[DFT-r2SCAN] MgNb2O6 [P21/c]: net magnetic moment μ = 0.0 μB/atom
[HSE06+D3] PrY11In12S36 [Pm] (remark: 4f moments left out): net magnetic moment μ = 0.0 μB/atom
[DFT-r2SCAN] Ta6O [C2/m]: net magnetic moment μ = 0.0 μB/atom
[DFT-r2SCAN] CaReN3 [C2/c]: net magnetic moment μ = 0.0 μB/atom
[r2SCAN+U] MnTi7F24 [P-1] (remark: the magnetic order is undecided): net magnetic moment μ = 0.3 μB/atom
[DFT-r2SCAN] Ba6Mg23 [Fm-3m] (remark: the magnetic order is undecided): net magnetic moment μ = 0.0 μB/atom
[r2SCANh] Zn8InO5(BO3)2(OH)3 [C2]: net magnetic moment μ = 0.0 μB/atom
[DFT-r2SCAN] NbVCo [Amm2]: net magnetic moment μ = 0.0 μB/atom
[DFT-r2SCAN] YPtP [P-6m2]: net magnetic moment μ = 0.0 μB/atom
[r2SCAN+rVV10] Sc6Sb5Te [C2/m]: net magnetic moment μ = 0.0 μB/atom
[r2SCAN+rVV10] Sc2OsAl [P4/mmm]: net magnetic moment μ = 0.0 μB/atom
[DFT-r2SCAN] TiRh3Zn2 [Cmmm]: net magnetic moment μ = 0.0 μB/atom